Simulation summary

formula	space group	method	result
LiFeRh2	Fm-3m	r²SCAN	ρ_calc 8.84 g cm⁻³; energy relative to competing phases 40 meV/atom; cohesive energy of the solid 4.48 eV/atom; density of states at the Fermi energy 0.46 per eV per atom
GeV₂S₅	P4̄m2, tetragonal	r2SCAN+rVV10	ρ_calc 3.76 g cm⁻³; energy relative to competing phases 27 meV/atom; cohesive energy of the solid 4.57 eV/atom
Ge₃SiTe₅	P31m, trigonal	r2SCAN+rVV10	ρ_calc 5.71 g cm⁻³; energy relative to competing phases -2 meV/atom; cohesive energy of the solid 3.36 eV/atom; density of states at the Fermi energy 0.21 per eV per atom
Rb₂K₂ZrPo₄	I4₁/acd, tetragonal	r²SCAN	ρ_calc 4.57 g cm⁻³; energy relative to competing phases 71 meV/atom; cohesive energy of the solid 2.93 eV/atom
Mn3CoP3	C2/m	r2SCAN+rVV10	ρ_calc 5.78 g cm⁻³; energy relative to competing phases 93 meV/atom; cohesive energy of the solid 4.25 eV/atom; density of states at the Fermi energy 0.39 per eV per atom
BiSc₃Te₆	P2/m, monoclinic	r2SCAN+rVV10	ρ_calc 5.88 g cm⁻³; energy relative to competing phases 23 meV/atom; cohesive energy of the solid 4.15 eV/atom
BaSnSb2S6	P21/m	r²SCAN	ρ_calc 4.68 g cm⁻³; energy relative to competing phases 79 meV/atom; cohesive energy of the solid 3.58 eV/atom
FeSn₂	I4/mcm, tetragonal	r²SCAN	ρ_calc 8.45 g cm⁻³; energy relative to competing phases 124 meV/atom; cohesive energy of the solid 3.60 eV/atom; density of states at the Fermi energy 0.18 per eV per atom
GaS₂	C222, orthorhombic	r2SCAN+rVV10	ρ_calc 3.17 g cm⁻³; energy relative to competing phases 78 meV/atom; cohesive energy of the solid 3.66 eV/atom
SrGaS3	C2	r²SCAN	ρ_calc 3.52 g cm⁻³; cohesive energy of the solid 4.09 eV/atom
RbIn₃	P4/mmm, tetragonal	r²SCAN	ρ_calc 4.00 g cm⁻³; cohesive energy of the solid 2.11 eV/atom; density of states at the Fermi energy 0.135 per eV per atom
GeTaN₃	Pnma, orthorhombic	r²SCAN	ρ_calc 8.00 g cm⁻³; energy relative to competing phases 62 meV/atom; cohesive energy of the solid 5.93 eV/atom